First-principles data

| compound | symmetry | case | theory | remark | specific surface energy [J/m^2] | lab value |
|---|---|---|---|---|---|---|
| Cl2 Cs2 F2 Pb1(100) surface | I4/mmm | 9.7 Å film | hybrid DFT (HSE06) | - | 0.2 | - |
| Cr4 V5 Zn1(101) surface | P4/mmm | 11.4 Å film | MACE-MPA-0 (machine-learned potential) | - | 2.9 | - |
| Au1 Ba8 In2(001) surface | C2/m | 7.6 Å film | r²SCAN+SOC | - | 0.5 | - |
| rubidium hexabromotellurate(101) surface | I4/m | 6.2 Å film | DFT (r2SCAN) | - | 0.1 | - |
| Na2CN2 | C2/m | (100) surface, 14.2 Å film | PET-MAD-S 1.6 (machine-learned potential) | - | 0.7 | - |
| Ge2 Np1 Pd2(100) surface | I4/mmm | 8.2 Å film | DFT (r2SCAN) | doubtful: it includes the strain energy of another functional's geometry | 1.2 | - |
| TaGa2Al | I4/mmm | (100) surface, 3.8 Å film | DFT (r2SCAN) | - | 1.8 | - |
| Au1 Sr1 Zn3(100) surface | I4mm | 8.5 Å film | DFT (r2SCAN) | - | 0.9 | - |
| Ga3 Y4 Zn1(010) surface | Imm2 | 8.6 Å film | DFT (PBEsol) | - | 1.4 | - |
| gallium antimonide(10$\bar{1}$1) surface | R$\bar{3}$m | 11.1 Å film | DFT (r2SCAN) | - | 1.0 | - |
| Cs2PoI6 | Fm-3m | (111) surface, 13.5 Å film | hybrid DFT (HSE06) | - | 0.0 | - |
| selenium(111) surface | Pm$\bar{3}$m | 12.9 Å film | hybrid DFT (HSE06) | doubtful: it includes the strain energy of another functional's geometry | 0.3 | Se (P3121): mean surface energy 0.291 J/m² (sessile drop) |
| cuprous oxide(101) surface | P4$_3$2$_1$2 | 7.0 Å film | BEEF-vdW | doubtful: it includes the strain energy of another functional's geometry | 0.3 | - |
| C1 Ca1 Fe1(100) surface | P4/nmm | 12.0 Å film | HSE12s | doubtful: it includes the strain energy of another functional's geometry | 1.4 | - |
| Cr7 V1(100) surface | I4/mmm | 4.0 Å film | DFT-LDA | doubtful: it includes the strain energy of another functional's geometry | 3.6 | - |
| Mo3 Nb2 W4(0001) surface | P$\bar{3}$m1 | 8.2 Å film | PET-OMAD-S (machine-learned potential) | - | 3.2 | - |
| Heusler TiPd$_2$Sn(110) surface | - | 4.5 Å film | r²SCAN+D3(BJ) | - | 1.7 | - |
| Ca2MgSe3 | Immm | (100) surface, 4.0 Å film | hybrid DFT (HSE06) | - | 0.6 | - |
| Cu6 Ge1 Zn5(001) surface | P2/m | 6.4 Å film | DFT (r2SCAN) | - | 1.2 | - |
| Pd3 Ta1(100) surface | Pmmn | 11.3 Å film | EAM (force field) | - | 1.4 | - |
| Al1 Ga2 In2 N5(100) surface | C2 | 3.7 Å film | DFT (PBEsol) | - | 2.3 | - |
| Au3 Pd3 Sc1(10$\bar{1}$1) surface | R$\bar{3}$ | 11.8 Å film | DFT-LDA | doubtful: it includes the strain energy of another functional's geometry | 1.9 | - |
| Bi2 Co1 La4(100) surface | I4/mmm | 12.4 Å film | DFT (PBEsol) | - | 0.8 | - |
| Cl2 Cu1 Li4 N1(100) surface | Immm | 7.2 Å film | r²SCAN+D3(BJ) | - | 1.1 | - |
| C2 Ge1 V4 Zn1(11$\bar{2}$0) surface | P$\bar{6}$m2 | 4.4 Å film | DFT-LDA | doubtful: it includes the strain energy of another functional's geometry | 3.0 | - |
| Co3 Ni1 Pd1(11$\bar{2}$0) surface | R3m | 7.6 Å film | EAM (force field) | - | 2.0 | - |
| Ge1 Li2 Pb1 Se4(100) surface | I$\bar{4}$2m | 10.3 Å film | revTPSS | doubtful: it includes the strain energy of another functional's geometry | 0.3 | - |
| F2 H3 K5(010) surface | C2/m | 7.7 Å film | MS1 | doubtful: it includes the strain energy of another functional's geometry | 0.3 | - |
| RuNi3Al4 | P4/mmm | (110) surface, 10.4 Å film | DFT (PBEsol) | - | 1.9 | - |
| Ni2 Ru5(11$\bar{2}$0) surface | R$\bar{3}$m | 6.6 Å film | vdW-DF2 | doubtful: it includes the strain energy of another functional's geometry | 1.9 | - |
| Bi2 Se2 Te1(100) surface | Immm | 8.5 Å film | DFT (PBEsol) | - | 0.3 | - |
| RbAuS2 | P4/mbm | (100) surface, 15.3 Å film | HSE12s | doubtful: it includes the strain energy of another functional's geometry | 0.2 | - |